1. Ta3N2 in Pbcn: r²SCAN energy of formation -0.84 eV per atom
2. Zn5CN2 in P3: r2SCAN+rVV10 energy of formation -0.01 eV per atom
3. FeBrCl2 in C2/c: r2SCAN+U+rVV10 energy of formation -0.85 eV per atom
4. Tm2CeO4 in R-3m: r2SCAN+U energy of formation -3.78 eV per atom
5. Zn2HfGeO6 in P42/mcm: r²SCAN energy of formation -2.08 eV per atom
6. Pt2Ir3P2 in Cmcm: r2SCAN+rVV10 energy of formation -0.28 eV per atom
7. SnZr2MgO6 in Pc: r2SCAN+rVV10 energy of formation -3.11 eV per atom
8. Fe2Mn2HoSmGe2C2 in Cm: r²SCAN energy of formation -0.40 eV per atom
9. FeCoNi4 in Pmmm: r²SCAN energy of formation -0.05 eV per atom
10. IrHfAg2O5 in P21: r²SCAN energy of formation -1.58 eV per atom
11. HgLu2SiO6 in P-1: r2SCAN+rVV10 energy of formation -3.01 eV per atom
12. rock-salt CdS: r²SCAN energy of formation -0.73 eV per atom [experimental value: CdS (ZnS type): formation enthalpy = -162 kJ/mol]
13. RuNaO2F2 in I-42m: r²SCAN energy of formation -1.87 eV per atom
14. IrScNi2MgLi5O10 in C2: r²SCAN energy of formation -1.99 eV per atom
15. Hf3O5 in C2: r²SCAN energy of formation -3.52 eV per atom
16. Sn4FeTa in P4/nbm: r²SCAN energy of formation 0.16 eV per atom
17. Ni3Ce5Sr in R-3m: r²SCAN energy of formation -0.19 eV per atom
18. Nb7Ge3 in Pnma: r²SCAN energy of formation -0.47 eV per atom
19. cuspidine-type Al2Nd4O9: r²SCAN energy of formation -3.57 eV per atom
20. Mg2ZrAu in P42/mmc: r²SCAN energy of formation -0.29 eV per atom
21. GaSc2Ba3LiAs2O5 in I-4m2: r2SCANh energy of formation -2.62 eV per atom
22. PtMnMgCuSe4 in P-4m2: r²SCAN energy of formation -0.69 eV per atom
23. Ta3Sc in Pm: r²SCAN energy of formation 0.17 eV per atom
24. V2LiO5 in Pnma: r2SCAN+U energy of formation -2.44 eV per atom
25. TaCsSe3 in P63/mmc: HSEsol energy of formation -1.10 eV per atom
26. SnTl4S3 in P4/ncc: r2SCAN+rVV10 energy of formation -0.42 eV per atom
27. HfSi2N4 in C2/c: r²SCAN energy of formation -1.40 eV per atom
28. Zr3CO4 in C2/m: r2SCAN+rVV10 energy of formation -3.02 eV per atom
29. Ga2FeMn in P4/mmm: r²SCAN energy of formation -0.18 eV per atom
30. 3R-CuLaO2: r2SCAN+U+rVV10 energy of formation -2.54 eV per atom
31. MnMgBaN2 in P4/nmm: r²SCAN energy of formation -0.66 eV per atom
32. CaSeO4 in Ima2: r²SCAN energy of formation -1.36 eV per atom [experimental value: CaSeO4 (phase not stated): formation enthalpy = -1120 kJ/mol]